Simulation summary

r²SCAN predicts that Sn substituting for Al (site 1 of 3) in GaAl3N2As2 (space group Pm) (1 in 12) has a density of states within about 0.4 eV of the Fermi level of 0.088 states/eV per atom.
HSE06 gives BaScAuTe3 (space group P21/m) a theoretical band gap of 0.73 eV.